DFT results

When an N atom (bonded to H, N and C; donating an H bond to O) of intact adsorbed benzotriazole on amorphous Al$_{2}$O$_{3}$ with a surface OH density of 7.2 nm⁻² (at a coverage of 0.90/nm²) is calculated with HSE06 ΔSCF on r2SCAN+rVV10 geometries (remark: not checked against measurements; one small patch, and a learned potential made the glass; the surface is metastable, as it has a lower form), the core-level N 1s binding-energy shift (relative to N bonded to H, C and N in gaseous benzotriazole) is -0.51 eV.
We ran r2SCAN ΔSCF on r2SCAN+rVV10 geometries on a Si atom (bonded to 2 Cl, and to O and Ru of the surface) of intact adsorbed SiCl2 on 0.25 ML O(hcp)/Ru(0001)-(2×2) (at a coverage of 0.99/nm²) (remark: its lab check passed, but had no case like this; a bond of the surface opens) and found that its core-level Si 2p3/2 binding energy (from the Fermi level, calibrated to one measured line) is 100.83 eV.